Calculated properties

Calculations on gaseous InI (name: indium monoiodide) with G0W0@ωB97X-D3(BJ)//ωB97X-D3(BJ) yield a binding energy of occupied level 1 (counted from the highest, with levels of like energy grouped) of 8.8 eV.
With G0W0@ωB97X-D3(BJ)//ωB97X-D3(BJ), we obtain for gaseous SiH2Ph (name: dihydrido(phenyl)silicon) (remark: not checked against measurements) a binding energy of occupied level 1 (counted from the highest, with levels of like energy grouped) of 7.8 eV, a binding energy of occupied level 2 (counted from the highest, with levels of like energy grouped) of 9.4 eV, a binding energy of occupied level 3 (counted from the highest, with levels of like energy grouped) of 9.9 eV, a binding energy of occupied level 4 (counted from the highest, with levels of like energy grouped) of 11.4 eV, a binding energy of occupied level 5 (counted from the highest, with levels of like energy grouped) of 12.3 eV and a binding energy of occupied level 6 (counted from the highest, with levels of like energy grouped) of 12.4 eV.
With G0W0@ωB97X-D3(BJ)//ωB97X-D3(BJ), we obtain for gaseous Pd(acac)2 (name: bis(acetylacetonato)palladium) (remark: not checked against measurements) a binding energy of occupied level 1 (counted from the highest, with levels of like energy grouped) of 8.1 eV, a binding energy of occupied level 2 (counted from the highest, with levels of like energy grouped) of 8.8 eV, a binding energy of occupied level 3 (counted from the highest, with levels of like energy grouped) of 8.8 eV, a binding energy of occupied level 4 (counted from the highest, with levels of like energy grouped) of 9.2 eV, a binding energy of occupied level 5 (counted from the highest, with levels of like energy grouped) of 9.7 eV and a binding energy of occupied level 6 (counted from the highest, with levels of like energy grouped) of 9.8 eV.
With G0W0@ωB97X-D3(BJ)//ωB97X-D3(BJ), we obtain for gaseous BCpCl2 (name: dichloro(cyclopentadienyl)borane) a binding energy of occupied level 1 (counted from the highest, with levels of like energy grouped) of 8.8 eV, a binding energy of occupied level 2 (counted from the highest, with levels of like energy grouped) of 10.7 eV, a binding energy of occupied level 3 (counted from the highest, with levels of like energy grouped) of 11.6 eV, a binding energy of occupied level 4 (counted from the highest, with levels of like energy grouped) of 12.0 eV, a binding energy of occupied level 5 (counted from the highest, with levels of like energy grouped) of 12.7 eV and a binding energy of occupied level 6 (counted from the highest, with levels of like energy grouped) of 13.2 eV.
Calculations on gaseous RuS2 (name: ruthenium disulfide) with G0W0@ωB97X-D3(BJ)//ωB97X-D3(BJ) (remark: not checked against measurements; a ground state's spin is unsure) yield a binding energy of occupied level 1 (counted from the highest, with levels of like energy grouped) of 8.5 eV, a binding energy of occupied level 2 (counted from the highest, with levels of like energy grouped) of 8.8 eV, a binding energy of occupied level 3 (counted from the highest, with levels of like energy grouped) of 9.2 eV, a binding energy of occupied level 4 (counted from the highest, with levels of like energy grouped) of 9.3 eV, a binding energy of occupied level 5 (counted from the highest, with levels of like energy grouped) of 9.5 eV and a binding energy of occupied level 6 (counted from the highest, with levels of like energy grouped) of 10.1 eV.
With G0W0@ωB97X-D3(BJ)//ωB97X-D3(BJ), we obtain for gaseous GeCl3(Me-amd) (name: trichloro(N,N'-dimethylacetamidinato)germane) a binding energy of occupied level 1 (counted from the highest, with levels of like energy grouped) of 9.1 eV, a binding energy of occupied level 2 (counted from the highest, with levels of like energy grouped) of 10.7 eV, a binding energy of occupied level 3 (counted from the highest, with levels of like energy grouped) of 10.7 eV, a binding energy of occupied level 4 (counted from the highest, with levels of like energy grouped) of 10.9 eV, a binding energy of occupied level 5 (counted from the highest, with levels of like energy grouped) of 11.3 eV and a binding energy of occupied level 6 (counted from the highest, with levels of like energy grouped) of 11.3 eV.
With G0W0@ωB97X-D3(BJ)//ωB97X-D3(BJ), we obtain for gaseous Pt(CO)3(SMe2) (name: tricarbonyl(dimethyl sulfide)platinum) (remark: not checked against measurements) a binding energy of occupied level 1 (counted from the highest, with levels of like energy grouped) of 7.9 eV, a binding energy of occupied level 2 (counted from the highest, with levels of like energy grouped) of 8.4 eV, a binding energy of occupied level 3 (counted from the highest, with levels of like energy grouped) of 10.2 eV, a binding energy of occupied level 4 (counted from the highest, with levels of like energy grouped) of 10.3 eV, a binding energy of occupied level 5 (counted from the highest, with levels of like energy grouped) of 10.8 eV and a binding energy of occupied level 6 (counted from the highest, with levels of like energy grouped) of 12.7 eV.
With G0W0@ωB97X-D3(BJ)//ωB97X-D3(BJ), we obtain for gaseous YCl2Br (name: bromodichloroyttrium) (remark: not checked against measurements) a binding energy of occupied level 1 (counted from the highest, with levels of like energy grouped) of 11.1 eV, a binding energy of occupied level 2 (counted from the highest, with levels of like energy grouped) of 11.6 eV, a binding energy of occupied level 3 (counted from the highest, with levels of like energy grouped) of 11.9 eV, a binding energy of occupied level 4 (counted from the highest, with levels of like energy grouped) of 12.2 eV, a binding energy of occupied level 5 (counted from the highest, with levels of like energy grouped) of 12.6 eV and a binding energy of occupied level 6 (counted from the highest, with levels of like energy grouped) of 13.0 eV.